[DFT-HSE06] orthorhombic Al1 Cu1 Ti2 (Pmmm) (remark: doubtful: it includes the strain energy of another functional's geometry): ΔEf = -0.20 eV per atom
[DFT-HSE06] BaAgIn2 (R3m): ΔEf = -0.36 eV per atom
[BEEF-vdW] tetragonal Al1 Pd1 Si2 Y1 (I-4m2): ΔEf = -0.68 eV per atom
[RPA@r2SCAN] cubic B1 Ga1 Ti3 (Pm-3m): ΔEf = -0.42 eV per atom
[SevenNet-l3i5 (machine-learned potential)] triclinic Cd1 Mg1 S1 Se2 Zn1 (P1): ΔEf = -0.89 eV per atom
[BEEF-vdW] tetragonal Au2 Ca1 Mg1 Si1 (I-4m2): ΔEf = -0.46 eV per atom
[HSE06+D3(BJ)] triclinic Hf1 Se8 Sn2 Zr1 (P-1): ΔEf = -0.93 eV per atom
[DFT-r2SCAN] orthorhombic Al2 Cu1 Ir1 (Cmme): ΔEf = -0.72 eV per atom
[DFT-r2SCAN] tetragonal Al1 C1 In1 Zr2 (P4/mmm): ΔEf = -0.45 eV per atom
[r2SCAN+rVV10] monoclinic C1 Ge3 Pb1 Si2 Sn1 (Cm) (remark: doubtful: it includes the strain energy of another functional's geometry): ΔEf = 0.35 eV per atom
[TM] tetragonal Mo1 Ru2 Ti3 (P4/mmm): ΔEf = -0.52 eV per atom
[revTPSS] W2CuNi (P4/mmm): ΔEf = 0.25 eV per atom